Within PBEsol, the (100) surface of ScPt2Si2 (space group P4/nmm) (9.7 Å film) is found to have a density of states within about 0.2 eV of the Fermi level of 0.593 states/eV per atom.

Within r²SCAN+D4+SOC, the (100) surface of LaAuZn2In (space group I-4m2) (8.7 Å film) (remark: doubtful) is found to have a density of states within about 0.2 eV of the Fermi level of 0.493 states/eV per atom.

Within r²SCAN+rVV10, a (110) slab of cubic GaNiRhMn (space group F-43m, No. 216) (6.2 Å thick) is found to have a density of states within about 0.2 eV of the Fermi level of 0.497 states/eV per atom, a spin polarisation near the Fermi level of -10.76 % and a largest spin moment on one atom of 4.189 μB.

Within PBEsol, a (010) slab of monoclinic Sc5AsSe5 (space group C2/m, No. 12) (8.1 Å thick) is found to have a density of states within about 0.2 eV of the Fermi level of 0.316 states/eV per atom.

Within r²SCAN, a (001) slab of monoclinic Pb2RuSrO6 (space group P2_1/c, No. 14) (8.3 Å thick) is found to have a density of states within about 0.2 eV of the Fermi level of 0.294 states/eV per atom, a spin polarisation near the Fermi level of -10.16 % and a largest spin moment on one atom of 0.740 μB.

Hf6CN2 (space group P-31m) was studied in LDA, where its density of states within about 0.2 eV of the Fermi level equals 0.888 states/eV per atom.

Within r²SCAN+SOC, the (101) surface of Ta5Rh4Pd (space group P4/mmm) (5.6 Å film) (remark: doubtful) is found to have a density of states within about 0.2 eV of the Fermi level of 0.941 states/eV per atom.

Ni2In-type NiFeGe was studied in PBEsol (remark: not the ground state), where its density of states within about 0.2 eV of the Fermi level equals 1.040 states/eV per atom, its spin polarisation near the Fermi level equals -53.51 % and its largest spin moment on one atom equals 2.096 μB.

Within OFR2, a (100) slab of monoclinic RhLaSi2 (space group P2_1/m, No. 11) (8.8 Å thick) is found to have a density of states within about 0.2 eV of the Fermi level of 0.477 states/eV per atom.

The (11-20) surface of HfNbWC3 (space group P3m1) (6.3 Å film) was studied in r²SCAN, where its density of states within about 0.2 eV of the Fermi level equals 0.483 states/eV per atom.

orthorhombic SnPd7P2 (space group Fmmm, No. 69) was studied in PBEsol (remark: doubtful: it relaxed to a cell whose proportions differ from the given one's by over 8%), where its density of states within about 0.2 eV of the Fermi level equals 0.458 states/eV per atom.

Within HSE06, a (10-10) film of TaW6 (about 10 Å thick ({541} on the underlying cubic axes), with Re for the outermost W) is found to have a density of states within about 0.2 eV of the Fermi level of 0.427 states/eV per atom.

Within HSEsol, a (110) slab of tetragonal TaTiMg (space group P4/nmm, No. 129) (6.9 Å thick) is found to have a density of states within about 0.2 eV of the Fermi level of 0.716 states/eV per atom.

A (110) film of FeSi (approximately 14 Å thick, with Os on the outermost Fe sites) was studied in HISS, where its density of states within about 0.2 eV of the Fermi level equals 0.158 states/eV per atom.

A (0001) slab of hexagonal Al3Rh (space group P6_3/mmc, No. 194) (7.7 Å thick) was studied in r²SCAN+rVV10, where its density of states within about 0.2 eV of the Fermi level equals 0.565 states/eV per atom.

Within LDA, a (111) slab of cubic SnIn3 (space group Pm-3m, No. 221) (10.8 Å thick) (remark: doubtful) is found to have a density of states within about 0.2 eV of the Fermi level of 0.553 states/eV per atom.